Calculated properties

rock salt muriate of potash was studied in r²SCAN+rVV10, where its self-trapping energy EST of a hole equals 0.80 eV, its depth of the hole polaron level equals 2.84 eV and its hole hopping activation energy Ea equals 0.24 eV.
Within r²SCAN+rVV10, B4O5S [P-1] is found to have a self-trapping energy EST of a hole of 0.53 eV and a depth of the hole polaron level of 1.30 eV.
Within r2SCAN meta-GGA, monoclinic bismuth orthophosphate [#11] is found to have a self-trapping energy EST of a hole of 0.57 eV and a depth of the hole polaron level of 1.83 eV.
SrBiO2I [Cmmm] was studied in r2SCAN meta-GGA, where its self-trapping energy EST of a hole equals 0.17 eV and its depth of the hole polaron level equals 0.61 eV.
trigonal RbAl(SeO4)2 [#147] was studied in r2SCAN meta-GGA, where its self-trapping energy EST of a hole equals 0.99 eV and its depth of the hole polaron level equals 2.73 eV.
Within r2SCAN meta-GGA, double perovskite Sr2AlSbO6 is found to have a self-trapping energy EST of a hole of 0.24 eV and a depth of the hole polaron level of 1.16 eV.
Within r2SCAN meta-GGA, Cs3YAs2O6 [P-3m1] is found to have a self-trapping energy EST of a hole of 0.65 eV and a depth of the hole polaron level of 1.85 eV.
monoclinic Na5(N3)Cl4 [#12] was studied in r2SCAN meta-GGA, where its self-trapping energy EST of a hole equals 0.78 eV and its depth of the hole polaron level equals 1.97 eV.
rhombohedral MgPdF6 [#148] was studied in r2SCAN meta-GGA, where its self-trapping energy EST of a hole equals 0.57 eV and its depth of the hole polaron level equals 1.39 eV.
BaSn(BO3)2 [R-3] was studied in r2SCAN meta-GGA, where its self-trapping energy EST of a hole equals 0.89 eV and its depth of the hole polaron level equals 2.29 eV.
PbFCl-type CaHCl [P4/nmm] was studied in r2SCAN meta-GGA, where its self-trapping energy EST of a hole equals 0.99 eV and its depth of the hole polaron level equals 3.58 eV.
trigonal rubidium aluminium tungstate [#164] was studied in r2SCAN meta-GGA, where its self-trapping energy EST of a hole equals 0.44 eV and its depth of the hole polaron level equals 1.21 eV.